First-principles data

amorphous In-Ga-Zn oxide (In:Ga:Zn = 1:3:6), H on metal at an O vacancy holding two H (charge +2) / LAK on r2SCAN geometries (remark: such values missed their lab check, which had only other elements; a learned potential made the glass; some sites aren't minima in HSE06; some sites include a lasting rearrangement of the glass) / mean magnitude of the ²H quadrupolar coupling constant C_Q over 8 sites 0.065 MHz / ²H quadrupole coupling e²qQ/h (C_Q), smallest magnitude among 8 sites 0.035 MHz / magnitude of the ²H NQCC C_Q, highest of 8 sites 0.082 MHz / ²H C_Q magnitude std. dev. (1σ, 8 sites) 0.018 MHz
amorphous In-Zn-O with In:Zn = 1:5, Zn atom (bonded to 4 O and 1 H; to 4 O without the defect; 1.76 Å from the defect) at interstitial H (charge -1; as H on metal; nearest metals Zn at 1.7 Å, Zn at 1.8 Å, Zn at 2.2 Å, Zn at 2.7 Å and Zn at 2.7 Å) / LAK on r2SCAN geometries (remark: such values missed their lab check; a learned potential made the glass; usually not the lowest form at this charge) / C_Q(⁶⁷Zn) 18.8 MHz
a-In–Ga–Zn–O with cation ratio In:Ga:Zn = 2:1:2, metal atom (of those within 4 Å) whose 1s level changes most at interstitial H (charge +1) / HSE06 ΔSCF on r2SCAN geometries (remark: not checked against measurements; a learned potential made the glass; without the cell's charged background, about 0.2 eV higher per unit of positive charge; some sites include a lasting rearrangement of the glass) / mean In 3d core-level binding-energy shift over 12 In sites (relative to the In mean in the defect-free film) 0.31 eV / In 3d XPS binding-energy shift from the element's average in the defect-free film (lowest of 12 sites occupied by In) -0.12 eV / ΔBE(In 3d) relative to the In mean in the defect-free film (max of 12 In sites) 0.69 eV / mean In 3d core-level binding-energy shift over the 6 sites bonded to 5 O (relative to the In mean in the defect-free film) 0.40 eV / mean In 3d core-level binding-energy shift over the 5 sites bonded to 6 O (relative to the In mean in the defect-free film) 0.13 eV
(10-10)-oriented β-Si$_3$N$_4$ with 4.5 NH$_2$ and 4.5 NH surface species per nm², band of the Si-N stretch of NH2 bonded to Si (mixed with the motion of the slab's own bonds; 6 modes per cell) at the reacting site before the step N-H* + HfCl4 → N-HfCl3* + HCl, cell area 1.3 nm² / DFT-PBEsol (remark: such values missed their lab check in r2SCAN+rVV10) / intensity-weighted harmonic frequency ΣI_iω_i/ΣI_i 845 1/cm